Calculated properties

1. orthorhombic VTaO₅ (Pmn2₁), (100)-oriented surface, 9.4 Å film: PBEsol ionization potential 6.72 eV
2. tetragonal BiMgK (P4/nmm), (100)-oriented surface, 9.7 Å film: PBEsol ionization potential 3.46 eV
3. trigonal ordered In₀.₅Ga₀.₅As (P3m1), (112̄0)-oriented surface, 8.3 Å film: r2SCAN0 ionization potential 6.04 eV
4. Pb3Se2Te (P21/m), (010) surface, 8.8 Å film: PBE ionization potential 4.70 eV
5. zinc-blende SnC, (110)-oriented surface, 8.9 Å film, hydrogen-capped: HSE06+D3(BJ) ionization potential 5.01 eV
6. Sn3SiS8 (C2/m), sheet, 2 layers: r2SCAN+rVV10 ionization potential 6.86 eV
7. orthorhombic ZnSrO₂ (Pnma), (001)-oriented surface, 11.3 Å film: vdW-DF-C09 ionization potential 5.08 eV
8. rhombohedral BiSbTe₃ (R3m), atomically thin sheet, 2 layers: SCAN ionization potential 4.91 eV
9. cubic SrF2 (Fm-3m), (110) surface, 6.1 Å film: r²SCAN ionization potential 6.61 eV [measured: SrF2 (Fm-3m): ionisation energy = 10.96 eV (printed as work function, Fermi energy plus half the gap)]
10. GeSnSSe (R3m), (11-20) surface, 8.0 Å film: PBEsol ionization potential 4.73 eV
11. monoclinic ordered W₀.₅Mo₀.₅Se₂ (C2/m), atomically thin sheet, 1 layer: LDA ionization potential 5.43 eV
12. α-CdSO₄, (100)-oriented surface, 6.6 Å film: PBE+D3 ionization potential 7.43 eV